formula  space group  system  theory  remark  result
SiO2  P6222, #180  (10-10)-plane biaxial strain: +2%  SCAN  -  total energy per atom referenced to zero strain 7.212 meV atom⁻¹; mean in-plane stress σ∥ (positive = tensile) 4.457 GPa
ZrMg2GeO6  R3, #146  -  MACE-MPA-0 (machine-learned potential)  -  volume 11 Å³/atom
MoS2  -  free-standing 2D crystal, uniaxial strain of +1.5% in the sheet plane, transverse to the shortest primitive vector, no Poisson relaxation  REBO (force field)  -  lowest zone-center optical phonon frequency (negative if imaginary) 281.7 cm⁻¹
Ru2PS2Br  P21  +1.5% biaxial strain in the (001) plane  PBE  doubtful: the average over energy may be far from the value at the Fermi level itself, and can even change the other way  density of states within about 0.4 eV of the Fermi energy 0.222 states/eV per atom